DFT results

Crystal & Symmetry & Method & Result \\
\hline
KPbCl3 & Cmcm & r²SCAN shifted to the HSE06 gap with spin–orbit coupling & lowest photon energy with direct absorption coefficient α$_{dir}$ ≥ 1 μm⁻¹ 3.63 eV; calculated absorption edge offset above E$_g$ 0.18 eV; lowest photon energy with direct absorption coefficient α$_{dir}$ ≥ 10 μm⁻¹ 3.96 eV; α$_{direct}$ at λ = 589 nm 0.00 per μm; ideal PCE at 0.5 μm absorber thickness (direct transitions only) 0.7 % \\
cubic Br$_8$Pb$_3$Ra & #221 & r²SCAN+rVV10 & Pb 6s electron count per atom (filled states) 2.0; DOS-weighted average of E − E$_{VBM}$ over occupied Pb 6s states -6.41 eV; Pb 6p electron count per atom (filled states) 1.3; Br 4p electron count per atom (filled states) 5.5; DOS-weighted average of E − E$_{VBM}$ over occupied Br 4p states -1.24 eV \\